Computed values

| Formula | Space group | Case | Functional | Result | measured |
|---|---|---|---|---|---|
| ZnSiAsP | I212121 | - | MACE-MPA-0 (machine-learned potential) | formation energy from the elements -0.26 eV/atom | - |
| Ag2CdGeS4 | I-42m | +2% uniaxial strain along [100], other dimensions held | B3LYP | computed Eg^dir 1.863 eV | unstrained Ag2CdGeS4 (orthorhombic, Pna2_1, Pna21): band gap = 2.32 eV |